Simulation summary

As1 B1 [F-43m], [111] tensile test at a constant confining pressure of 8 GPa, other stresses relaxed, stress and strain measured from the hydrostatically compressed state
functional: r²SCAN
d(B–As) of the most stretched bond at tensile strain ε = 12.5%: 2.278 Å
d(B–As) of the most stretched bond at tensile strain ε = 15%: 2.347 Å
d(B–As) of the most stretched bond at tensile strain ε = 17.5%: 2.428 Å
d(B–As) of the most stretched bond at tensile strain ε = 18.8%: 2.472 Å
d(B–As) of the most stretched bond at tensile strain ε = 20%: 2.520 Å